crystal  space group  case  method  share of the lattice thermal conductivity that is tunnelling between modes at 300 K by the Boltzmann equation in r2SCAN+U, with one element's mass changed [%]  share of the heat-carrying phonons' scattering that is by four-phonon collisions at 300 K by the Boltzmann equation in r2SCAN+U, with one element's mass changed [%]  free path beyond which half of the heat is carried at 300 K by the Boltzmann equation in r2SCAN+U, with one element's mass changed [nm]  lattice thermal conductivity along a at 300 K by the Boltzmann equation in r2SCAN+U, with one element's mass changed [W/(m K)]  lattice thermal conductivity along b at 300 K by the Boltzmann equation in r2SCAN+U, with one element's mass changed [W/(m K)]  lattice thermal conductivity along c at 300 K by the Boltzmann equation in r2SCAN+U, with one element's mass changed [W/(m K)]
Pd3Zn2O8  C2/m, no. 12  temperature: 300, mass of: Zn, mass: 300.0  Boltzmann equation in r²SCAN+U, with Zn's mass set to 300  3.60  7.6  37.9  4.17  7.29  10.33
Cu2ZnO4  I41/amd  temperature: 300, mass of: Zn, mass: 112.4  Boltzmann equation in r²SCAN+U, with Zn's mass set to 112.4  3.66  6.3  39.3  25.68  25.68  6.14
Cu2CaO4  I41/a, no. 88  temperature: 300, mass of: Ca, mass: 200.6  Boltzmann equation in r²SCAN+U, with Ca's mass set to 200.6  2.48  4.2  133.1  10.06  10.06  11.97